Calculated properties

| Crystal | Space group | Method | Result |
|---|---|---|---|
| Y3Ir2Cu | Pnma | r2SCAN meta-GGA | first-neighbor distance r(Ir–Cu) 2.52 Å; first-neighbor distance r(Y–Ir) 2.86 Å; first-neighbor distance r(Y–Cu) 2.87 Å |
| GaBr2F | Pnna | r2SCAN+rVV10 | first-neighbor distance r(Ga–F) 1.89 Å; first-neighbor distance r(Ga–Br) 2.25 Å |
| K2Cu2Te5 | Cmcm | r2SCAN+rVV10 | nearest-neighbour Cu–Cu distance 2.51 Å; first-neighbor distance r(Cu–Te) 2.59 Å; nearest-neighbour Te–Te distance 2.82 Å; first-neighbor distance r(K–Te) 3.61 Å |
| Ta8Mo | I4/mmm | r2SCAN meta-GGA | first-neighbor distance r(Ta–Mo) 2.80 Å; nearest-neighbour Ta–Ta distance 2.83 Å |
| Hf3Co2Rh | Cmmm | r2SCAN meta-GGA | first-neighbor distance r(Hf–Co) 2.75 Å; first-neighbor distance r(Hf–Rh) 2.77 Å |
| CsZn2In2F7 | R32 | r2SCAN meta-GGA | first-neighbor distance r(Zn–F) 1.89 Å; first-neighbor distance r(In–F) 2.27 Å; first-neighbor distance r(Cs–F) 3.17 Å |
| Ce3Sn7 | Cmmm | r2SCAN meta-GGA | nearest-neighbour Sn–Sn distance 3.01 Å; first-neighbor distance r(Ce–Sn) 3.25 Å |
| Ca2PtAg | Fm-3m | r2SCAN meta-GGA | first-neighbor distance r(Ca–Ag) 3.08 Å; first-neighbor distance r(Ca–Pt) 3.08 Å |
| BaY5Ag6 | Cmmm | r2SCAN meta-GGA | first-neighbor distance r(Y–Ag) 3.04 Å; first-neighbor distance r(Ba–Ag) 3.33 Å |
| ScPd14Cu | P4/mmm | r2SCAN meta-GGA | first-neighbor distance r(Pd–Cu) 2.74 Å; nearest-neighbour Pd–Pd distance 2.74 Å; first-neighbor distance r(Sc–Pd) 2.75 Å |
| CsNaVSe3 | Cmcm | r2SCAN+rVV10 | first-neighbor distance r(V–Se) 2.25 Å; first-neighbor distance r(Na–Se) 2.81 Å; first-neighbor distance r(Cs–Se) 3.54 Å |
| FrCa2Ta3O10 | P4/mmm | r2SCAN meta-GGA | first-neighbor distance r(Ta–O) 1.78 Å; first-neighbor distance r(Ca–O) 2.49 Å; first-neighbor distance r(Fr–O) 3.25 Å |
| AcBiSnO6 | P-31c | r2SCAN meta-GGA | first-neighbor distance r(Sn–O) 2.07 Å; first-neighbor distance r(Bi–O) 2.11 Å; first-neighbor distance r(Ac–O) 2.55 Å |
| RbV(SO4)2 | P-3 | r2SCAN+U | first-neighbor distance r(S–O) 1.45 Å; first-neighbor distance r(V–O) 2.01 Å; first-neighbor distance r(Rb–O) 2.99 Å |
| Zr3CNS | P-3m1 | r2SCAN meta-GGA | first-neighbor distance r(Zr–C) 2.26 Å; first-neighbor distance r(Zr–N) 2.31 Å; first-neighbor distance r(Zr–S) 2.64 Å |
| TiIrCuAl | F-43m | r2SCAN meta-GGA | first-neighbor distance r(Ir–Al) 2.62 Å; first-neighbor distance r(Ti–Cu) 2.62 Å; first-neighbor distance r(Ti–Ir) 2.62 Å |
| K2BaPu2O7 | I4/mmm | r2SCAN+U | first-neighbor distance r(Pu–O) 1.96 Å; first-neighbor distance r(K–O) 2.64 Å; first-neighbor distance r(Ba–O) 2.94 Å |
| Mg3ZrIr4 | Im-3m | r2SCAN meta-GGA | first-neighbor distance r(Mg–Ir) 2.72 Å; first-neighbor distance r(Zr–Ir) 2.72 Å |
| Nd4BI3Cl2 | C2/m | r2SCAN+rVV10 | first-neighbor distance r(Nd–B) 2.62 Å; first-neighbor distance r(Nd–Cl) 2.84 Å; first-neighbor distance r(Nd–I) 3.22 Å |
| Ba12Pt5As | C2/m | r2SCAN+rVV10 | first-neighbor distance r(Ba–Pt) 3.12 Å; first-neighbor distance r(Ba–As) 3.19 Å |
| Cs3RbV2O7 | C2/m | r2SCAN meta-GGA | first-neighbor distance r(V–O) 1.68 Å; first-neighbor distance r(Rb–O) 2.81 Å; first-neighbor distance r(Cs–O) 3.07 Å |
| Pr3Cu4Sn4 | Immm | r2SCAN meta-GGA | nearest-neighbour Cu–Cu distance 2.54 Å; first-neighbor distance r(Cu–Sn) 2.66 Å; first-neighbor distance r(Pr–Sn) 3.12 Å |
| Y2Ni4GaSi3 | P-4m2 | r2SCAN meta-GGA | first-neighbor distance r(Ni–Si) 2.28 Å; first-neighbor distance r(Ni–Ga) 2.36 Å; first-neighbor distance r(Y–Ni) 3.01 Å |
| TlCuZrSeS2 | Cmcm | r2SCAN meta-GGA | first-neighbor distance r(Cu–S) 2.27 Å; first-neighbor distance r(Cu–Se) 2.45 Å; first-neighbor distance r(Zr–S) 2.60 Å; first-neighbor distance r(Tl–S) 3.27 Å |
| TaPt2Cu | Pmmn | r2SCAN meta-GGA | first-neighbor distance r(Ta–Pt) 2.66 Å; first-neighbor distance r(Pt–Cu) 2.71 Å |
| Ca8MgAu2 | C2/m | r2SCAN meta-GGA | first-neighbor distance r(Ca–Au) 3.09 Å; first-neighbor distance r(Ca–Mg) 3.42 Å |
| MnNi4Rh | C2/m | r2SCAN meta-GGA | nearest-neighbour Ni–Ni distance 2.46 Å; first-neighbor distance r(Mn–Ni) 2.52 Å; first-neighbor distance r(Ni–Rh) 2.53 Å |
| Sr3PdIn2 | Pnma | r2SCAN meta-GGA | first-neighbor distance r(Pd–In) 2.78 Å; first-neighbor distance r(Sr–Pd) 3.21 Å; first-neighbor distance r(Sr–In) 3.37 Å |
| Ti2PdAl3 | P63/mmc | r2SCAN meta-GGA | first-neighbor distance r(Pd–Al) 2.53 Å; nearest-neighbour Ti–Ti distance 2.92 Å |
| Sr7NbSi2N9 | P21/m | r2SCAN meta-GGA | first-neighbor distance r(Si–N) 1.73 Å; first-neighbor distance r(Nb–N) 1.90 Å; first-neighbor distance r(Sr–N) 2.48 Å |
| cesium monosilicide | I41/acd | r2SCAN meta-GGA | nearest-neighbour Si–Si distance 2.41 Å; first-neighbor distance r(Cs–Si) 3.74 Å |
| LaTiGe3 | P63/mmc | r2SCAN meta-GGA | nearest-neighbour Ge–Ge distance 2.56 Å; first-neighbor distance r(Ti–Ge) 2.62 Å; first-neighbor distance r(La–Ge) 3.17 Å |